First-principles data

reaction Cu(P(CH3)3)(acac)* → Cu(CH3C(O)CHC(CH2)O)(P(CH3)3)* + H* on Al-terminated θ-CuAl2(001) precovered with 15.9 Al per nm², 1.83 nm² cell, acac: acetylacetonate by harmonic transition-state theory on RPBE//rev-vdW-DF2 (remark: an adsorbed state may be short-lived; the surface itself rearranges; may be too fast, as any rise to the separated fragments isn't counted) -> log10 of the forward rate constant in s⁻¹ (200 °C) 3.1, log10 of the forward rate constant in s⁻¹ (300 °C) 4.9, log10 of the forward rate constant in s⁻¹ (400 °C) 6.2
surface decomposition Ta(CH₂)* → Ta* + CH₂* on ε-phase TaN(101̄1) terminated by N by harmonic transition-state theory on rev-vdW-DF2 (remark: this method missed its lab check on barriers) -> log10 of the forward rate constant in s⁻¹ (200 °C) 4.3, log10 of the forward rate constant in s⁻¹ (300 °C) 5.8, log10 of the forward rate constant in s⁻¹ (400 °C) 6.8, log10 of the backward rate constant in s⁻¹ (300 °C, per site at unit coverages) 9.1
the reaction CH3OH* → CH3O* + H* on Ir(111) precovered with 1.9 (Cp) per nm², 1.61 nm² cell by harmonic transition-state theory on optB88-vdW//rev-vdW-DF2 (remark: the same calculation in rev-vdW-DF2 missed its lab check on clean surfaces' barriers; the layer has a lower arrangement that the search missed) -> log10 of the forward rate constant in s⁻¹ (200 °C) 6.0, log10 of the forward rate constant in s⁻¹ (300 °C) 6.9, log10 of the forward rate constant in s⁻¹ (400 °C) 7.6, log10 of the backward rate constant in s⁻¹ (300 °C, per site at unit coverages) 7.2
bond-breaking step that turns adsorbed RuO₄ into adsorbed RuO₃ plus oxygen adatom on Al/Ru-terminated RuAl(110) by harmonic transition-state theory on RPBE//rev-vdW-DF2 (remark: it probably has a faster way to split; further bonds break past the saddle) -> log10 of the forward rate constant in s⁻¹ (200 °C) 11.0, log10 of the forward rate constant in s⁻¹ (300 °C) 11.4, log10 of the forward rate constant in s⁻¹ (400 °C) 11.8, log10 of the backward rate constant in s⁻¹ (300 °C, per site at unit coverages) 6.3, log10 of the reaction probability per collision from the gas (300 °C) 0.0
SiH₂I–I bond-breaking step SiH₂I₂* → SiH₂I* + I* on Si-terminated t-MoSi₂(112) with 1.8 C₆H₆ nm⁻² preadsorbed, supercell area of 1.65 nm² by harmonic transition-state theory on rev-vdW-DF2 (remark: this method missed its lab check on clean surfaces' barriers) -> log10 of the forward rate constant in s⁻¹ (200 °C) 8.9, log10 of the forward rate constant in s⁻¹ (300 °C) 9.5, log10 of the forward rate constant in s⁻¹ (400 °C) 9.9, log10 of the reaction probability per collision from the gas (300 °C, if the layer doesn't block it) -1.5
HCOOH* → COOH* + H* step on an Ru(0001) slab with 1.9 chd per nm² already adsorbed, 1.59 nm² cell, chd: 1,3-cyclohexadiene by harmonic transition-state theory on optB88-vdW//rev-vdW-DF2 (remark: the same calculation in rev-vdW-DF2 missed its lab check on clean surfaces' barriers) -> log10 of the forward rate constant in s⁻¹ (200 °C) 9.5, log10 of the forward rate constant in s⁻¹ (300 °C) 10.0, log10 of the forward rate constant in s⁻¹ (400 °C) 10.4, log10 of the backward rate constant in s⁻¹ (300 °C, per site at unit coverages) 4.8
NH₃* + F* → NH₂* + HF* on the Si-terminated (021) surface of ZrSi₂, indexed with axes c < a < b by harmonic transition-state theory on RPBE//rev-vdW-DF2 -> log10 of the forward rate constant in s⁻¹ (200 °C, per site at unit coverages) 1.9, log10 of the forward rate constant in s⁻¹ (300 °C, per site at unit coverages) 3.8, log10 of the forward rate constant in s⁻¹ (400 °C, per site at unit coverages) 5.1, log10 of the backward rate constant in s⁻¹ (300 °C, per site at unit coverages) 7.7
reaction Rh(C2H4)2(acac)* + H* → Rh(C2H4)2* + Hacac* on Rh(111) precovered with 10.2 H per nm², 1.57 nm² cell, Hacac: acetylacetone (enol), acac: acetylacetonate by harmonic transition-state theory on rev-vdW-DF2 (remark: this method missed its lab check on clean surfaces' barriers; only an estimate, as no saddle converged; may be too fast, as any rise to the separated fragments isn't counted) -> log10 of the forward rate constant in s⁻¹ (200 °C, per site at unit coverages) 3.9, log10 of the forward rate constant in s⁻¹ (300 °C, per site at unit coverages) 6.0, log10 of the forward rate constant in s⁻¹ (400 °C, per site at unit coverages) 7.4
the reaction SiCl2I2* → SiCl2I* + I* on Si-terminated Mo5Si3(110) by harmonic transition-state theory on RPBE//rev-vdW-DF2 (remark: DFT didn't follow the whole path; the reactant is unbound in this method, so this means little) -> log10 of the forward rate constant in s⁻¹ (200 °C) 10.5, log10 of the forward rate constant in s⁻¹ (300 °C) 10.9, log10 of the forward rate constant in s⁻¹ (400 °C) 11.1
reaction PtCl2(CO)2* → PtCl2(CO)* + CO* on Si-terminated PtSi(011) (axes b < a < c) precovered with 17.7 Pt per nm², supercell area of 1.58 nm² by harmonic transition-state theory on optB88-vdW//rev-vdW-DF2 (remark: the same calculation in rev-vdW-DF2 missed its lab check on clean surfaces' barriers; the surface itself rearranges; an adsorbed state may be short-lived; may be too fast, as any rise to the separated fragments isn't counted) -> log10 of the forward rate constant in s⁻¹ (200 °C) 12.6, log10 of the forward rate constant in s⁻¹ (300 °C) 12.7, log10 of the forward rate constant in s⁻¹ (400 °C) 12.7
CHCHCHCHCCH* fragmentation step giving CHCHCHCH* + CHC* on a HfN(100) slab with an Hf/N mixed termination by harmonic transition-state theory on optB88-vdW//rev-vdW-DF2 (remark: the same calculation in rev-vdW-DF2 missed its lab check on barriers; a much lower path may exist) -> log10 of the forward rate constant in s⁻¹ (200 °C) 0.4, log10 of the forward rate constant in s⁻¹ (300 °C) 2.6, log10 of the forward rate constant in s⁻¹ (400 °C) 4.2, log10 of the backward rate constant in s⁻¹ (300 °C, per site at unit coverages) 6.8
the reaction Si2H6* → SiH3SiH2* + H* on Si-terminated tetragonal WSi2(112) precovered with 12.9 O per nm², 1.24 nm² cell by harmonic transition-state theory on r2SCAN+rVV10//rev-vdW-DF2 (remark: the same calculation in rev-vdW-DF2 missed its lab check on clean surfaces' barriers; the surface itself rearranges; may include a further rebuilding of the surface) -> log10 of the forward rate constant in s⁻¹ (200 °C) -0.5, log10 of the forward rate constant in s⁻¹ (300 °C) 1.9, log10 of the forward rate constant in s⁻¹ (400 °C) 3.5, log10 of the backward rate constant in s⁻¹ (300 °C, per site at unit coverages) -0.5, log10 of the reaction probability per collision from the gas (300 °C, if the layer doesn't block it) -9.1